First-principles data

BN in F-43m, recoiling N atom, bonded to 4 B, 184-atom cell at 0 K, kicked about 3° off [111], 68° from pointing at a bonded neighbour, on a line that passes 0.2 Å from the B atom 4.7 Å ahead | r2SCAN molecular dynamics | maximum kinetic energy of any atom other than the PKA at a recoil energy of 32.6 eV: 2.7 eV | maximum kinetic energy of any atom other than the PKA at a recoil energy of 35.7 eV: 2.0 eV